Calculated properties

| Crystal | Space group | System | Functional | d(Zr–Si) of the most stretched bond at shear strain γ = 0% [angstrom] | d(Zr–Si) of the most stretched bond at shear strain γ = 1.4% [angstrom] | d(Zr–Si) of the most stretched bond at shear strain γ = 3.5% [angstrom] | d(Zr–Si) of the most stretched bond at shear strain γ = 7% [angstrom] | d(Zr–Si) of the most stretched bond at shear strain γ = 10.5% [angstrom] | d(Zr–Si) of the most stretched bond at shear strain γ = 14% [angstrom] |
|---|---|---|---|---|---|---|---|---|---|
| ZrSi2 | Cmcm | C49 structure, axes c < a < b, in shear on (010) along [001], other stresses relaxed | DFT (r2SCAN) | 2.821 | 2.837 | 2.862 | 2.912 | 2.973 | 3.063 |